{"compound": "Ba2GaMnS5", "space_group": "Cmc21, orthorhombic", "method": "r2SCAN+rVV10", "energy above the convex hull [meV/atom]": 78, "cohesion energy [eV per atom]": 4.50, "crystallographic density D_x [g/cm³]": 4.24}